{"compound": "bare amorphous InGaZnO4", "system": "Si atom (bonded to 2 H and N, and to O of the surface) of intact adsorbed SiH3(NiPr2), coverage 0.86 per nm²", "method": "r²SCAN ΔSCF on r²SCAN+rVV10 geometries", "remark": "its lab check passed, but had no case like this; one small patch, and a learned potential made the glass; partly dissociated, with a bond stretched by over 18%; at best metastable, as a reacted form is lower; a bond of the surface opens", "core-level Si 2p3/2 binding energy (from the vacuum level of the adsorbate-free surface, calibrated to one measured line) [eV]": 107.27}
{"compound": "Si(100)-(2×1), with one OH and one H on each dimer, and every OH on the same side of the row", "system": "surface Si atom (bonded to O and 2 Si, and to O of the adsorbate; 1.4 Å below the adsorbate-free surface's top heavy atom) beside reacted acetylacetone (enol) (inserted into a surface Si-Si bond), coverage 0.85 per nm²", "method": "HSE06 ΔSCF on r²SCAN+rVV10 geometries", "remark": "other products may be lower", "core-level Si 2p3/2 binding energy (from the vacuum level of the adsorbate-free surface, calibrated to one measured line) [eV]": 105.47, "core-level Si 2p3/2 binding-energy shift (relative to the substrate's own line) [eV]": 1.79}
{"compound": "β-Si3N4(0001) with 6.0 NH2 and 6.0 NH per nm²", "system": "Si atom (in Cl4H2NSi2; bonded to 3 Cl and Si) of the adsorbed product of the step N-Si(SiCl3)Cl2* + NH3 → N-Si(SiCl3)Cl(NH2)* + HCl (earlier: Si2Cl6 binds at N-H and loses Cl as HCl; SiCl3 = trichlorosilyl), coverage 0.67 per nm²", "method": "PBEsol ΔSCF on r²SCAN+rVV10 geometries", "remark": "its lab check passed, but had no case like this; the product may have lower forms", "core-level Si 2p3/2 binding energy (from the vacuum level of the adsorbate-free surface, calibrated to one measured line) [eV]": 106.80, "core-level Si 2p3/2 binding-energy shift (relative to the substrate's own line) [eV]": 2.25}
{"compound": "(101)-oriented α-cristobalite SiO2 with a single-silanol surface concentration of 4.9 × 10¹⁴ cm⁻²", "system": "Si atom (in Cl2HSi; bonded to H and 2 Cl, and to O of the surface) of the adsorbed product of the step O-H* + SiHCl3 → O-SiHCl2* + HCl, areal coverage of 0.61 per square nanometer", "method": "PBEsol ΔSCF on r²SCAN+rVV10 geometries", "remark": "its lab check passed, but had no case like this; the product may have lower forms", "core-level Si 2p3/2 binding energy (from the vacuum level of the adsorbate-free surface, calibrated to one measured line) [eV]": 109.12, "core-level Si 2p3/2 binding-energy shift (relative to the substrate's own line) [eV]": 0.72}
{"compound": "clean (010) face of orthorhombic NiSi (Pnma, shortest axis b)", "system": "surface Si atom (bonded to 4 Ni and Si, and to O of the adsorbate; level with the adsorbate-free surface's top heavy atom) beside intact adsorbed WOCl4, areal coverage of 0.89 per square nanometer", "method": "r²SCAN ΔSCF on r²SCAN+rVV10 geometries", "remark": "its lab check passed, but had no case like this; the thin slab distorts; the surface is metastable, as it has a lower form; at best metastable, as a reacted form is lower", "core-level Si 2p3/2 binding energy (from the Fermi level, calibrated to one measured line) [eV]": 99.89, "core-level Si 2p3/2 binding-energy shift (relative to the substrate's own line) [eV]": 0.32, "initial-state part of the Si 2p3/2 shift (relative to the substrate's own line) [eV]": 0.08, "final-state (screening) part of the Si 2p3/2 shift (relative to the substrate's own line) [eV]": 0.24}
{"compound": "(-111)-oriented monoclinic HfO2 after surface hydroxylation (2.3 × 10¹⁴ terminal and 2.3 × 10¹⁴ bridging OH groups/cm²)", "system": "Si atom (bonded to 4 Cl, and to O of the surface) of intact adsorbed SiCl4, areal coverage of 0.76 per square nanometer", "method": "PBEsol ΔSCF on r²SCAN+rVV10 geometries", "remark": "its lab check passed, but had no case like this; at best metastable, as a reacted form is lower", "core-level Si 2p3/2 binding energy (from the vacuum level of the adsorbate-free surface, calibrated to one measured line) [eV]": 108.58}
{"compound": "bare CoSi2(111), ending in a Si-Co-Si trilayer", "system": "surface Si atom (bonded to 3 Co and 3 Si, and to Cl of the adsorbate; 0.1 Å below the adsorbate-free surface's top heavy atom) beside reacted GeCl4 (split into Cl3Ge (on Co and Si) and Cl (on Co and Si)), coverage 0.91 per nm²", "method": "r²SCAN ΔSCF on r²SCAN+rVV10 geometries", "remark": "its lab check passed, but had no case like this; other products may be lower", "core-level Si 2p3/2 binding energy (from the Fermi level, calibrated to one measured line) [eV]": 99.57, "core-level Si 2p3/2 binding-energy shift (relative to the substrate's own line) [eV]": 0.18, "initial-state part of the Si 2p3/2 shift (relative to the substrate's own line) [eV]": 0.27, "final-state (screening) part of the Si 2p3/2 shift (relative to the substrate's own line) [eV]": -0.09}
{"compound": "bare TiN(100) surface", "system": "Si atom (in C3H9Si; bonded to 3 C, and to N of the surface) of the adsorbed product of the step SiMe3Cl → SiMe3* + Cl*, areal coverage of 0.86 per square nanometer", "method": "RPBE ΔSCF on r²SCAN+rVV10 geometries", "remark": "its lab check passed, but had no case like this; the product may have lower forms", "core-level Si 2p3/2 binding energy (from the Fermi level, calibrated to one measured line) [eV]": 101.50}